a mean-field microkinetic model on rev-vdW-DF2 (worse than guessing on published processes) run on thermal ALD of iridium on Ir(111) with Ir(N,N'-dimethylacetamidinate)(CO)2 followed by CH3OH, doses: 10 Pa for 2 s then 100 Pa for 10 s, with 5 s purges, Me-amd: N,N'-dimethylacetamidinate (remark: this model missed its lab check; the model has no sink for the precursor's carbon, so any that stays limits growth; no growth of Ir, with solid C favoured; that may be false, as this functional puts deposition too far uphill) finished: net per-cycle Ir growth at 100 °C = 0.039 atoms/nm²